Simulation summary

Formula, Symmetry, Theory, Remark, Result
RhZrTe4, P2/m, r2SCAN+rVV10, -, atomic volume 27 Å³ per atom
Ag2Ir2O5, C2/m, r²SCAN, the magnetic order is undecided, magnetic moment 0.0 Bohr magnetons per atom
LaPtIn, P-62m, r²SCAN, -, mass per unit volume 10.35 g/cm^3; energy above the lowest-energy combination of other phases -62 meV/atom; atomization energy per atom 5.11 eV/atom; N(E_F) 0.79 per eV per atom
La2NbAg, R-3m, r²SCAN, -, mass per unit volume 7.64 g/cm^3; energy above the lowest-energy combination of other phases 216 meV/atom; atomization energy per atom 4.21 eV/atom; N(E_F) 0.68 per eV per atom